Simulation summary

At the DFT-PBE level, Sn substituting for Sb in InGaAsSb (P3m1) (under +0.5% of biaxial strain in the (0001) plane (on the ordered crystal's own axes), 25% Sn) shows a D(E) averaged from about 0.4 eV below to about 0.4 eV above E_F of 0.191 states/eV per atom.

At the PBE+D3(BJ) level, the Sn_i^× defect in monoclinic TaSnSe4 (P2/m) (simulation box of 24 atoms) shows a D(E) averaged from about 0.4 eV below to about 0.4 eV above E_F of 0.340 states/eV per atom.

At the DFT-PBE level, rhombohedral Ta4NbC5 (R-3m) shows a D(E) averaged from about 0.4 eV below to about 0.4 eV above E_F of 0.337 states/eV per atom.

According to DFT-PBEsol, the V_Te^× defect (next to 1 Pt and 2 Sn) in monoclinic SnPtTe4 (P2/m) (simulation box of 24 atoms) has a D(E) averaged from about 0.4 eV below to about 0.4 eV above E_F of 0.463 states/eV per atom.